DFT (r2SCAN) predicts that neutral H$_{\mathrm{i}}$ in TiNi$_{4}$Au (F-43m) (periodic cell with 24 atoms) has a largest host-atom relaxation distance of 0.135 Å.

DFT (r2SCAN) predicts that neutral Vac$_{\mathrm{Zr}}$ in ZrV$_{4}$Mo (F-43m) (periodic cell with 24 atoms) has a largest host-atom relaxation distance of 0.128 Å.

DFT-PBEsol predicts that neutral H$_{\mathrm{i}}$ in MnFePt$_{2}$Ni$_{12}$ (P4/mmm) (periodic cell with 32 atoms) has a largest host-atom relaxation distance of 0.079 Å.

DFT (r2SCAN) predicts that neutral Ba$_{\mathrm{i}}$ in BaGa (R-3m) (periodic cell with 28 atoms) has a largest host-atom relaxation distance of 0.357 Å.

DFT-PBEsol gives neutral F$_{\mathrm{i}}$ in Tl$_{2}$PdCuF$_{6}$ (I4/mmm) (periodic cell with 30 atoms) a largest host-atom relaxation distance of 0.814 Å.

DFT (r2SCAN) gives neutral Li$_{\mathrm{i}}$ in MgPb$_{6}$S$_{7}$ (P-1) (periodic cell with 28 atoms) a largest host-atom relaxation distance of 0.373 Å.

hybrid DFT (HSE06) predicts that neutral Rb$_{\mathrm{Fr}}$ in FrRbSb$_{3}$ (Fmmm) (periodic cell with 30 atoms) has a largest host-atom relaxation distance of 0.079 Å.

DFT (r2SCAN) predicts that neutral N$_{\mathrm{i}}$ in Ba$_{5}$TaN$_{4}$F$_{2}$ (Amm2) (periodic cell with 36 atoms) has a largest host-atom relaxation distance of 3.242 Å.

DFT-PBEsol predicts that neutral O$_{\mathrm{i}}$ in La$_{2}$Ru$_{3}$Co (R-3m) (periodic cell with 24 atoms) has a largest host-atom relaxation distance of 0.317 Å.

DFT (r2SCAN) predicts that a neutral Sn interstitial in Sn3GeSi2 (I-4m2) (30-atom cell) has a largest host-atom relaxation distance of 2.547 Å.

DFT (r2SCAN) predicts that neutral Co$_{\mathrm{Al}}$ (site 1 of 7) in CoAl$_{3}$ (P-1) (periodic cell with 32 atoms) has a largest host-atom relaxation distance of 0.376 Å.

r²SCAN+D3(BJ) predicts that neutral H$_{\mathrm{i}}$ in CaOBr (C2/m) (periodic cell with 24 atoms) has a largest host-atom relaxation distance of 0.418 Å.